Calculated properties

Formula & Symmetry & Case & Method & Remark & Result \\
\hline
Cd₂Sn₂As₃Sb & C2, No. 5 & - & HSE & - & computed electronic gap between occupied and empty levels 0.144 eV \\
SeO₂ (selenium(IV) oxide) & P2₁2₁2₁, No. 19 & Sb replacing Se, 1 in 8 & DD-r2SCANH & - & computed electronic gap between occupied and empty levels 2.626 eV; total spin moment per cell 1 Bohr magnetons; largest local spin magnetic moment μ_spin 0.162 Bohr magnetons \\
SnGeSTe & Pm, No. 6 & - & AM05 & - & computed electronic gap between occupied and empty levels 0.000 eV \\
ZrSnS₄ & P1, No. 1 & Ga replacing Sn (site 1 of 2), 1 in 4 & optB88-vdW & - & computed electronic gap between occupied and empty levels 0.000 eV \\
stannite-type Cu₂HgSnSe₄ & - & Pb replacing Sn, 1 in 5 & rMS-RPBEl & - & computed electronic gap between occupied and empty levels 0.000 eV \\
CuGa₃Al₂O₈ & Imm2, No. 44 & - & HISS & - & computed electronic gap between occupied and empty levels 2.301 eV \\
Ba2Sr7 & P-31m & neutral Ba vacancy, 27-atom cell & r²SCAN & doubtful: the moment doesn't fit the electron count, so bands are partly filled on this k-mesh & computed electronic gap between occupied and empty levels 0.000 eV \\
Mg2TiIn3S8 & R-3m & neutral S vacancy (next to 3 In and 1 Mg), 28-atom cell & HSE & - & computed electronic gap between occupied and empty levels 1.619 eV; total spin moment per cell 2 Bohr magnetons; largest local spin magnetic moment μ_spin 0.863 Bohr magnetons \\
WSnS4 & P-3m1 & neutral Sn vacancy, 48-atom cell & HSE06+D3(BJ) & - & computed electronic gap between occupied and empty levels 0.000 eV \\
HgZn₂SeTe₂ & Pm, No. 6 & Cd replacing Zn (site 4 of 4), 12.5% Cd & GGA-PBEsol & - & computed electronic gap between occupied and empty levels 0.085 eV \\
delafossite YCuO2 & R-3m & Co substituting for Cu, 1 in 7 & GGA-PBEsol & - & computed electronic gap between occupied and empty levels 0.794 eV \\
Sb₂STe₂ & Cm, No. 8 & Br replacing S (3-fold site), 1 in 6 & ωB97X & doubtful & computed electronic gap between occupied and empty levels 0.000 eV; total spin moment per cell 0.500 Bohr magnetons; largest local spin magnetic moment μ_spin 0.091 Bohr magnetons \\
W3MoS6Se2 & P-6m2 & neutral S interstitial, 36-atom cell & GFN1-xTB (tight binding) & doubtful: it relaxed to a cell whose proportions differ from the given one's by over 8% & computed electronic gap between occupied and empty levels 0.143 eV \\
CaV₂O₆ (calcium metavanadate) & C2/m, No. 12 & Cd replacing vanadium, 1 in 6 & HSE & - & computed electronic gap between occupied and empty levels 0.606 eV; total spin moment per cell 3 Bohr magnetons; largest local spin magnetic moment μ_spin 1.112 Bohr magnetons \\
Ga₈PAs₄Sb₃ & Cm, No. 8 & neutral Sb-site vacancy (site 3 of 3), 32-atom cell & HSE & - & computed electronic gap between occupied and empty levels 0.000 eV \\
Hg₆SSe₂Te₃ & P1, No. 1 & P replacing Te (site 1 of 3), 1 in 9 & HSE & - & computed electronic gap between occupied and empty levels 0.000 eV \\